DFT results

* MoCl4 on O-precovered Mo(321) (10.8 O/nm²), slab area 1.11 × 10⁻¹⁴ cm² per cell: RPBE//rev-vdW-DF2 (remark: the same calculation in rev-vdW-DF2 missed its lab check on clean surfaces; the layer rearranges into a higher form than its reference, and a lower one may exist; it may split as it lands; an adsorbed state may be short-lived) adsorption energy penalty vs. the clean surface (positive = weaker binding) 2.56 eV
* CH2(ads) on Rh(111) (1.9 CH3C5H4/nm² preadsorbed), slab area 1.57 × 10⁻¹⁴ cm² per cell: optB88-vdW//rev-vdW-DF2 (remark: the same calculation in rev-vdW-DF2 missed its lab check on clean surfaces; the clean surface's cell may differ in width) adsorption energy penalty vs. the clean surface (positive = weaker binding) 0.08 eV